Calculated properties

Calculations on the MoBr<sub>4</sub>* → MoBr<sub>3</sub>* + Br* step on Si-terminated t-MoSi<sub>2</sub>(112) at a CH<sub>3</sub> precoverage of 6.5 nm⁻² (1.24 nm² cell) with rev-vdW-DF2 (remark: this method missed its lab check on clean surfaces' barriers; the layer has a lower arrangement that the search missed; the surface itself rearranges; the layer rearranges into a higher form than its reference, and a lower one may exist; may include a further rebuilding of the surface; it binds differently on the clean surface) yield an E<sub>TS</sub>(covered) − E<sub>TS</sub>(clean), both relative to the gas phase of 3.54 eV.